Simulation summary

Compound	Space group	Case	Theory	Remark	Result
SnTa$_{2}$O$_{6}$	C2/c, #15	vacant Sn site (VSn), at the defect's most favorable μ limit	r2SCAN with HSE06 band edges	further charges may be stable	formation energy at the VBM for charge state -1 3.24 eV; formation energy at the VBM for charge state -2 3.85 eV
BiIn$_{3}$S$_{4}$	Cc, #9	native Bi interstitial (Bi$_{i}$)	HSE06	further charges may be stable	charge-state transition level (+3/+2) referenced to the VBM 0.41 eV; charge-state transition level (+3/+2) under the CBM 0.79 eV; charge-state transition level (+2/+1) referenced to the VBM 0.47 eV; charge-state transition level (+2/+1) under the CBM 0.73 eV; charge-state transition level (+1/0) referenced to the VBM 1.19 eV; charge-state transition level (+1/0) under the CBM 0.01 eV